Task: estimate the MACE-MPA-0 (machine-learned potential) result for InAlSbAs in Pmm2.
Answer: frequency of the lowest Γ-point optical mode (negative values denote imaginary frequencies) 58.64 cm⁻¹